Calculated properties

* unfunctionalized NiAl(110), ordered monolayer of the thiol C6H5F9S (R-SH → RS* + ½ H2, R = 1H,1H,2H,2H-perfluorohexyl), 2.89 molecules per nm², 1 per cell: r2SCAN+rVV10 on rev-vdW-DF2 geometries (remark: not checked against measurements) ΔE_rxn per molecule (vs uncoated surface + gas, negative if favourable) -1.76 eV, bare-substrate work function 4.88 eV